Simulation summary

Formula	Symmetry	Case	Functional	Remark	Energy relative to the unstrained cell [meV/atom]
WS3	Pm-3m	+1.5% biaxial strain in the (001) plane	r²SCAN	doubtful	7.883